First-principles data

With HSEsol+SOC, we obtain for HfZrTiTe5S (P1) (remark: doubtful: it includes the strain energy of another functional's geometry) a mixing energy relative to HfZrTiS₆ and HfZrTiTe₆ in the P312 structure of 9.414 meV per atom.

Calculations on triclinic HfS₅TeTiZr (P1, no. 1) with r2SCAN+rVV10 (remark: doubtful: it includes the strain energy of another functional's geometry) yield a mixing energy relative to HfZrTiS₆ and HfZrTiTe₆ in the P312 structure of 12.07 meV per atom.